{"compound": "orthorhombic CdHg3S2Se2", "space_group": "No. 38", "method": "r2SCAN meta-GGA", "Voigt–Reuss–Hill shear modulus [GPa]": 13.74, "Hill-averaged Young's modulus [GPa]": 37.99, "Poisson's ratio (Hill)": 0.382, "longitudinal wave speed cL in a polycrystal [km s⁻¹]": 3.205, "aggregate shear-wave velocity VS [km s⁻¹]": 1.400, "θD from the mean sound velocity [K]": 155.5}
{"compound": "Al2AsP", "system": "(110) thin film, ≈8-Å-thick layer", "method": "HSE06 hybrid DFT", "E_vac − E_CBM [eV]": 4.16}
{"compound": "ScSbSe2Te", "space_group": "Cm", "system": "sheet, 1 layer", "method": "DFT-LDA", "remark": "doubtful: it includes the strain energy of another functional's geometry", "E_f [eV/atom]": -0.81}
{"compound": "phi-AgIn2", "method": "r2SCAN meta-GGA", "calculated bandgap [eV]": 0.00, "observed": "band gap = 0 eV (C16, a metal, no gap)"}
{"compound": "(11-20) rhombohedral HgS2SeZn2 surface", "space_group": "No. 160", "system": "film 7.9 angstroms in thickness", "method": "HSE06 hybrid DFT", "calculated bandgap [eV]": 2.36}
{"compound": "cubic Ni4RhTa", "space_group": "No. 216", "method": "optB88-vdW", "average volume per atom [Å3/atom]": 12.3}
{"compound": "monoclinic AlAs2Ga2Sb", "space_group": "No. 6", "system": "neutral Sb antisite on the As site (Sb_As) (site 3 of 4), 24-atom cell, μi = μi(pure element)", "method": "HSE06 hybrid DFT", "remark": "doubtful: it includes the strain energy of another functional's geometry", "formation enthalpy [eV]": 0.59}
{"compound": "Co2In3", "space_group": "P-3m1", "method": "DFT (PBEsol)", "net magnetization [μB/atom]": 0.14}
{"compound": "TiNbGaC", "space_group": "P-6m2", "method": "r2SCAN meta-GGA", "cell length a [angstrom]": 3.084, "c lattice constant [angstrom]": 13.54}
{"compound": "orthorhombic MgSb2Sr2", "space_group": "No. 36", "method": "PET-MAD-S 1.6 (machine-learned potential)", "E_f [eV/atom]": -1.14}
{"compound": "W5Mo7", "space_group": "C2/m", "method": "r2SCAN meta-GGA", "remark": "doubtful", "density of states N(E) averaged over approximately EF ± 0.4 eV [states/eV per atom]": 0.503}
{"compound": "(010) monoclinic F3InV surface", "space_group": "No. 12", "system": "film 8.0 angstroms in thickness", "method": "r2SCAN meta-GGA", "remark": "doubtful", "work function Φ [eV]": 3.87}